DFT results

r2SCAN+rVV10 gives AuSn3Sb2 (Immm) a nearest neighbours (Au–Sn) of 2.74 Å and a nearest neighbours (Sn–Sb) of 3.07 Å.